H-terminated Ge(110) with one H per top-layer Ge atom, etch step Cl2(g) → Cl (on a further H) + Cl (on the site's own Ge and its neighbour Ge), with the surface's Ge-Ge (the named bond) and Ge-Ge and Ge-H parted, which frees HCl (the first reaction of Cl2 near the Ge-Ge back bond of (*Ge)(*GeH)GeCl2; once the site has reacted with 1 HCl), 1.36 nm² slab cell by RPBE//r2SCAN+rVV10 (remark: not checked against measurements) => initial-state adsorption energy E_ads (negative values indicate binding) 0.08 eV, energy change from the separated reactants to the product -1.48 eV
hydroxylated α-cristobalite SiO2(101) (single silanols, 4.9 OH/nm²), reaction O-H* + Si(OMe)4 → O-Si(OMe)3* + MeOH (first ligand exchange), A_cell = 1.63 nm² by HSE06-D3(BJ)//r2SCAN+rVV10 with a ωB97M-V cluster correction (remark: not checked against measurements) => initial-state adsorption energy ΔE_ads (negative if energetically favourable) -1.14 eV, reaction energy from separated reactants to separated products -0.77 eV, ΔE_rxn from separated reactants to products still adsorbed on the surface -1.02 eV, energy cost of releasing the product molecule from the surface into the gas phase 0.25 eV
Si(100)-(2×1), with one H on each dimer atom, reaction Si-H* + Cu(acac)2 → Si-Cu(acac)* + Hacac (ligand exchange on a hydrogen-ended surface), 1.18 nm² cell by r2SCAN+rVV10 (remark: not checked against measurements) => binding energy before reaction (negative if bound) -0.68 eV, reaction energy from separated reactants to separated products 0.45 eV, energy of reaction from isolated reactants to isolated products, at the best site identified 0.32 eV, reaction energy to the adsorbed product state, referenced to the separated reactants, before desorption -0.30 eV, E_des (product) 0.76 eV
β-Si3N4(0001) slab covered with 6.0 Cl/nm² and 6.0 NH/nm², etch step (*N)2(*NH)SiCl + HF(g) → (*N)(*NH)SiClF + *NH (HF breaking the Si-N back bond (to *N)), A_cell = 1.50 nm² by HSE06-D3(BJ)//r2SCAN+rVV10 with a ωB97M-V cluster correction (remark: not checked against measurements) => binding energy of the reactant to the surface (negative if bound) -0.15 eV, E_rxn (product minus isolated reactants) 0.17 eV
chlorinated α-Al2O3(0001) (terminal Cl: 5.1 per nm², bridging OH: 5.1 per nm²), reaction O-H* + Ta(NMe2)5 → O-Ta(NMe2)4* + HNMe2 (first ligand exchange), in-plane supercell area 1.37 nm² by r2SCAN+rVV10 (remark: not checked against measurements) => binding energy before reaction (negative if bound) -0.55 eV, energy of reaction from isolated reactants to isolated products, at the best site identified 0.49 eV
chlorinated monoclinic HfO2(-111), with 9.2 Cl per nm², ligand transfer Cl* + Ga(CH3)3 → CH3* + GaCl(CH3)2, which hands CH3 to a top Hf atom (originally bonded to 4 O and 3 Cl), 1.31 nm² cell by r2SCAN+rVV10 (remark: not checked against measurements; includes the strain of a crowded layer) => initial-state adsorption energy E_ads (negative values indicate binding) -0.50 eV